- α-Al2O3 [R-3c], La on Al's site next to a vacancy of O, in its lowest form at each charge: DD-r2SCAN (remark: not checked against measurements) V$_{rel}$ (q = +2, E$_{F}$ = VBM) 15.3 Å3, ΔV$_{rel}$ (q = +2, E$_{F}$ = E$_{C}$) 31.4 Å3, slope of defect formation energy vs. (001) biaxial tensile strain, charge state +2, Fermi level at VBM -125 meV/%, strain derivative of the defect formation energy for uniaxial stress along [100] (tensile strain positive), charge state +2, E$_{F}$ at the VBM, minimum over defect orientations -67 meV/%, formation energy change per unit tensile strain under [100] uniaxial stress, highest value over orientations, q = +2, E$_{F}$ at the valence band maximum -11 meV/%